{"compound": "BiSbTe3", "system": "sheet, +1.6% biaxial strain in its plane", "method": "PBE0@PBE", "remark": "doubtful", "electron affinity [eV]": 4.1}
{"compound": "NbRuO4", "space_group": "Cmmm", "system": "-0.5% biaxial strain in the (010) plane", "method": "DFT-r2SCAN", "longest distance from O to its first shell of neighbours [Å]": 2.033, "strain normal to the (010) plane [%]": 0.235}